Crystal	Symmetry	Method	Reflectance dip wavelength [nm]	Reflectance R(λ_dip) [%]
YMgPdIn	No. 216	r²SCAN	530	30
TiTa5	No. 11	r²SCAN	540	36
UPt3	P63/mmc	r²SCAN	440	47
Sn2TeSe2	Immm	r2SCAN+rVV10	730	40